optB88-vdW//r2SCAN+rVV10 run on a-Ta2O5 with a surface OH coverage of 4.7 per nm², reaction MoCl5 → MoCl4* + Cl* at a full inhibitor layer of butylphosphonic acid (bound by BuPO3H2 + OH* → PC4H10O3* + H2O; 4.7 per nm²), surface cell area 1.27 nm² (remark: not checked against measurements; from a constrained structure, not a true saddle; one patch of a glass that a learned potential made; the slab has a lower form) finished: transition-state level, with the zero of energy at the separated reactants = 4.74 eV, activation barrier from the adsorbed state = 5.55 eV
optB88-vdW on rev-vdW-DF2 geometries run on (001) face of bare monoclinic HfO2, ordered monolayer of the thiol C11H24OS (R-SH → RS* + H*, R = 11-hydroxyundecyl, H* on a surface anion) (remark: not checked against measurements; a small difference, which magnifies errors; at one density or more, includes a rearrangement of the surface) finished: ΔE_rxn per additional molecule for a coverage change from 2.53 to 3.79 nm⁻² (exothermic if negative) = -3.1 eV
DFT-r2SCAN run on GaN (gallium nitride) in P63mc, N vacancy at the threading screw (c-type) dislocation, Burgers vector b = [0001], ξ ∥ [0001], most stable core structure found, defect spacing of 10.4 Å along the dislocation line (remark: not checked against measurements) finished: charge transition level ε(+1/0) at the dislocation core, relative to the bulk VBM = 1.53 eV, charge transition level ε(0/-1) at the dislocation core, relative to the bulk VBM = 1.70 eV
DFT-r2SCAN run on amorphous InGaZnO4 with a low mass density of 5.53 g cm⁻³, In atom (neighbours O at 2.01, 2.01, 2.03, 2.23 and 2.27 Å; nearest metal In at 3.08 Å), defect-free, melt-quenched sample 5 (remark: not checked against measurements; a learned potential made the glass) finished: initial-state contribution to the In 1s binding energy shift from the average over In atoms in the defect-free film = -0.17 eV
optB86b-vdW on r2SCAN geometries run on Ta2N in P-31m, Mn migration by the vacancy mechanism, on Ta's site, paired with a vacancy of Ta (remark: not checked against measurements) finished: Eb(solute–vacancy), with Eb > 0 for attraction = 0.27 eV
RPBE on r2SCAN+rVV10 geometries run on tetragonal P42/nmc ZrO2 (100) film sandwiched between W(110) electrodes under short-circuit conditions, 8 cation planes thick, clamped to the polar phase's lattice, pseudocubic indices, fourfold axis in the plane along the polar phase's long axis, bcc W strained to fit the film, abrupt single-domain model (remark: not checked against measurements) finished: excess energy over the otherwise identical capacitor with a polar film = 66 meV per formula unit, part of the energy relative to the polar capacitor that comes from the two interfaces and the field = 0.22 J/m²
RPBE//rev-vdW-DF2 run on CH3N(CH2)CH3 adsorbed on Rh(111) (remark: the same calculation in rev-vdW-DF2 missed its lab check) finished: ΔEf (vs. CH4(g), NH3(g), H2(g)) = 3.43 eV
a collision-limit estimate on ωB97M-V//PBE0-D3(BJ) with Lindemann falloff run on gas-phase reaction CH3CH2CH2N(CH3)CH3 → CH3N(CH2)CH3 + C2H5 (remark: not checked against measurements) finished: log10 of the upper-bound rate coefficient in s⁻¹ (300 °C, 100 Pa N2 buffer gas) = -9.6
HSE06 on r2SCAN geometries run on amorphous indium gallium zinc oxide with an atomic ratio of In:Ga:Zn = 3:2:1, O atom (bonded to 2 In and 1 Ga; 3.34 Å from the defect) at interstitial H (charge -1; as a hydroxyl; nearest metals Zn at 2.3 Å, Ga at 2.5 Å, In at 2.7 Å, In at 2.7 Å and In at 2.7 Å) (remark: such values missed their lab check; a learned potential made the glass; it may ionize in a larger cell; metals trap two of the electrons, and in HSE06 such forms are almost never as stable as charge +1; includes a lasting rearrangement of the glass) finished: ¹⁷O QCC (C_Q) = 5.62 MHz
r2SCAN+rVV10 run on w-Ga0.75Sc0.25N:Lu with Lu at 12.5% of cation sites, fully relaxed, single Ga30Sc12Lu6N48 SQS (remark: not checked against measurements) finished: squared thickness-mode coupling factor k_t² = 16.4 %
RPBE//rev-vdW-DF2 run on CH3CCH/Mo(110) (remark: the same calculation in rev-vdW-DF2 missed its lab check on binding energies) finished: harmonic free energy of adsorption at 10 Pa and 200 °C = -1.78 eV, harmonic free energy of adsorption at 10 Pa and 300 °C = -1.51 eV, harmonic free energy of adsorption at 10 Pa and 400 °C = -1.25 eV
a mean-field microkinetic model on optB88-vdW//rev-vdW-DF2 (worse than guessing on published processes) run on thermal TiSi2 ALD (first pulse: Ti(CH3CH(CH3)O)4, second pulse: SiH4, substrate: Si-terminated TiSi2(111), Strukturbericht C54), doses: 10 Pa for 2 s then 100 Pa for 10 s, with 5 s purges (remark: this model missed its lab check; the model has no sink for the precursor's carbon, so any that stays limits growth; saturation is unsure, as dense layers rebuild the surface; no growth of TiSi2, with solid SiC favoured; that may be false, as this functional puts deposition too far uphill) finished: net Si deposition per ALD cycle at 200 °C = 0.00 atoms/nm², net Ti deposition per ALD cycle at 200 °C = 0.00 atoms/nm², net Si deposition per ALD cycle at 300 °C = 0.00 atoms/nm², net Ti deposition per ALD cycle at 300 °C = 0.00 atoms/nm², net Si deposition per ALD cycle at 400 °C = 0.00 atoms/nm², net Ti deposition per ALD cycle at 400 °C = 0.00 atoms/nm²
ωB97M-V/SMD//B3LYP-D4 with 12 explicit outer waters run on reaction [Mn(NO3)(H2O)5]⁺(aq) ⇌ [Mn(NO3)(OH)(H2O)4](aq) + H⁺(aq), ligand, in any protonation state: nitrate (remark: this method missed its lab check; the method's mean absolute error on like measurements is 1.6 log units) finished: −log₁₀ Ka (T = 25 °C) = 8.1, standard molar Gibbs energy of reaction at 25 °C = 46.5 kJ mol⁻¹
LAK ΔSCF on r2SCAN geometries run on amorphous In-Ga-O with In:Ga = 1:5, O atom (neighbours Ga at 2.00 Å (which has 3 O), Ga at 2.04 Å (5 O), Ga at 2.05 Å (4 O), In at 2.21 Å (5 O); 2.58 Å from the defect) at an O vacancy holding one H (charge +1; as H on metal; the missing O was bonded to 3 Ga; nearest metals Ga at 2.0 Å, Ga at 2.2 Å, Ga at 2.7 Å, Ga at 3.0 Å and Ga at 3.3 Å) (remark: not checked against measurements; a learned potential made the glass; includes a lasting rearrangement of the glass; without the cell's charged background, about 0.2 eV higher per unit of positive charge) finished: O 1s core-level binding energy shift relative to the O average in the defect-free film = 0.53 eV
transition-state theory on r2SCAN+rVV10 with RPBE's prefactor run on single copper atom on the (10-10) face of cobalt (remark: this method missed its lab check on barriers; the prefactor is assumed, and may be tenfold off) finished: exchange rate per path with a surface atom at 25 °C = 0.00012 s⁻¹, exchange rate per path with a surface atom at 100 °C = 0.25 s⁻¹, exchange rate per path with a surface atom at 250 °C = 1500 s⁻¹, exchange rate per path with a surface atom at 400 °C = 180000 s⁻¹
r2SCAN+rVV10 run on Cu(111) (clean surface), HfCl4 adsorbed on a full inhibitor layer of pivalic acid (bound by tBuCOOH → C5H9O2* + ½ H2; 3.4 per nm²), surface cell area 1.48 nm² (remark: not checked against measurements) finished: energy of molecular adsorption, with negative values meaning bound = -0.35 eV
DFT-r2SCAN run on chlorine substituting for oxygen in amorphous indium gallium zinc oxide (In:Ga:Zn = 2:1:2), charge -1, as a chloride ion, with two electrons trapped near it, with Cl bonded to Zn at 2.35 Å, In at 2.65 Å, In at 2.97 Å (remark: a learned potential made the glass; in a larger cell the conduction band may take its electrons) finished: highest harmonic vibrational frequency of the defect atoms (host fixed) = 241 1/cm, Bader charge on that Cl atom = -0.69 e
a collision-limit estimate on CCSD(T)//PBE0-D3(BJ) with Lindemann falloff run on gas-phase reaction Al(C2H5)2Cl → Al(C2H5)Cl + C2H5 (remark: not checked against measurements) finished: log10 of the upper-bound rate coefficient in s⁻¹ (300 °C, 100 Pa N2 buffer gas) = -9.1
scalar-relativistic r2SCAN run on pair of neutral Sc and Mn atoms in vacuum, lowest state found, E(AB) − E(A) − E(B) (remark: not checked against measurements) finished: interatomic potential energy U(r) at r = 0.5 Å = 996.3 eV, interatomic potential energy U(r) at r = 0.6 Å = 528.8 eV, interatomic potential energy U(r) at r = 0.7 Å = 283.2 eV, interatomic potential energy U(r) at r = 0.8 Å = 159.2 eV, interatomic potential energy U(r) at r = 0.9 Å = 92.75 eV, interatomic potential energy U(r) at r = 1 Å = 55.13 eV
ωB97M-V//ωB97X-D3(BJ) run on gas-phase oxidative addition MoCp2 + CH4 → MoH(CH3)Cp2 finished: Eckart transmission coefficient at 100 °C for the highest-energy transition state of the singlet path = 1.7, Eckart transmission coefficient at 200 °C for the highest-energy transition state of the singlet path = 1.4, Eckart transmission coefficient at 300 °C for the highest-energy transition state of the singlet path = 1.2, Eckart transmission coefficient at 400 °C for the highest-energy transition state of the singlet path = 1.2
ωB97M-V//ωB97X-D3(BJ) run on gaseous TaF4(NHMe), name: tetrafluoro(methylamido)tantalum finished: N 2p character of the vertically ionized orbital = 69 %, H 1s character of the vertically ionized orbital = 11 %, Ta 5d character of the vertically ionized orbital = 9 %, F 2p character of the vertically ionized orbital = 5 %, C 2p character of the vertically ionized orbital = 5 %, hole-orbital RMS radius (vertical ionisation) = 1.5 Å
DFT-r2SCAN run on amorphous silicon oxycarbide with 9% C and without H, containing one interstitial Zn atom, q = 0, cell-to-cell mean (remark: not checked against measurements; the glass is a bond-switching model; a lower path may be missing) finished: barrier to diffuse 10 Å from its lowest-energy site = 1.61 eV
RPBE//rev-vdW-DF2 run on decomposition of adsorbed CH3N(CH)CH2 to adsorbed CH3NCH and adsorbed CH2 on Al/Ir-terminated IrAl(110) (remark: not checked against measurements) finished: surface reaction energy ΔE, each adsorbate in its own cell = 0.44 eV
RPBE on rescaled r2SCAN geometries run on Al-Ti compound Al3Ti in I4/mmm, unsupported (112) film with a thickness of 0.23 nm, made, D022 structure, 1 atomic layer, 300 K, current along [11-1] (remark: not checked against measurements) finished: ballistic Landauer conductance per width = 2.62 G₀/nm, G_ballistic/A = 0.875 ×10¹⁵ S/m², per-area ballistic conductance ratio (G/A)/(G/A)_bulk = 1.74, relative conductivity σ/σ_bulk (constant-τ approximation, same τ for both) = 1.81, majority-spin fraction of the ballistic conductance = 65 %
rev-vdW-DF2 run on RuSi(110) (CsCl prototype, Ru/Si termination) with Cu on one Si site 4.2 Å deep (remark: this method missed its lab check on pure metals) finished: substitution energy of Cu for Si relative to bulk Cu and bulk Si = 1.40 eV
harmonic transition-state theory on rev-vdW-DF2 run on reaction cyclo[C(CH3)(NCH3)N(CH3)Si]* → SiN(C(CH3)(NCH3))(CH3)* on Ru(10-11) (remark: this method missed its lab check on barriers; DFT didn't follow the whole path) finished: base-10 logarithm of the reverse reaction rate constant in s⁻¹ at 300 °C = 4.9
DFT-r2SCAN run on single hydrogen atom at an oxygen vacancy site in amorphous In-Ga-Zn oxide, cation ratio In:Ga:Zn = 1:2:1, one H–Ga bond (1.62 Å) and one H–In bond (2.01 Å), first O neighbour of H at 2.51 Å, defect in the 0 charge state (remark: a learned potential made the glass) finished: QB(H) = -0.42 e
r2SCAN-D4//ωB97X-D3(BJ) run on the gas-phase dissociative ionization e⁻ + NbF5(NH3) → NbF5⁺ + NH3 + 2 e⁻ (remark: not checked against measurements) finished: thermochemical threshold Eth(0 K) = 14.37 eV
ωB97M-V/C-PCM//B3LYP-D4 run on wet-chemical oxidation of silicon by an aqueous HF/H2O2 mixture as modeled at the Si-Si bond of the Si(OH)3-SiH3 cluster, multi-step oxidation pathway, 3 extra explicit waters, 1 mol L⁻¹ pre-associated etchant (remark: this method missed its lab check) finished: Gibbs free energy barrier at 25 °C (largest rise from the reactants or any preceding minimum) = 98.6 kJ mol⁻¹, log10 of the per-bond transition state theory rate in s⁻¹ at 25 °C with 1 M preformed etchant complex = -4.5
r2SCAN + transition-state theory with a kT/h prefactor run on three-coordinated Ge defect (2 × Ge, 1 × O neighbors) near the interface of Ge(001) with Al2O3, 0.3 Å into the Ge from interface 2, the lower (001) face of Ge against Al2O3, total charge +1, reaction: Ge-H + H on an anion → bare Ge + H2 (remark: one path at one site in one model; not checked against measurements) finished: log10 of the forward rate constant (s⁻¹) from the ZPE-corrected barrier at 125 °C = -1.5, log10 of the forward rate constant (s⁻¹) from the ZPE-corrected barrier at 400 °C = 4.6, log10(k_reverse [s⁻¹]) at 125 °C, incl. ZPE = 10.7, log10(k_reverse [s⁻¹]) at 400 °C, incl. ZPE = 11.8
r2SCAN on r2SCAN+rVV10 geometries run on α-cristobalite SiO2 (101) with silanol number αOH = 4.9 nm⁻² (single silanols), surface O atom (bonded to H, and to O of the adsorbate; accepting an H bond from O, donating an H bond to O; 0.1 Å above the adsorbate-free surface's top heavy atom) beside reacted atomic O (turned into HO2 (with OH from the slab, on Si)), adsorbed at a surface density of 0.61 × 10¹⁴ per cm² (remark: other products may be lower; less sure, as electrons probably drifted into a level that the hole pulls down) finished: QTAIM charge of O in the presence of the core hole, including the hole's charge = -0.42 e
RPBE ΔSCF on r2SCAN+rVV10 geometries run on bare NiAl (110) substrate, C atom (in C3NiO3; bonded to O and Ni, and to Ni of the surface; one of 2 alike) of reacted Ni(CO)4 (split into C3NiO3 (on Al and Ni) and CO (on Ni)), adsorbed at a surface density of 1.08 × 10¹⁴ per cm² (remark: its lab check passed, but had no case like this; other products may be lower) finished: binding energy Eb of the carbon 1s level with respect to the Fermi energy after calibration to one experimental line = 285.72 eV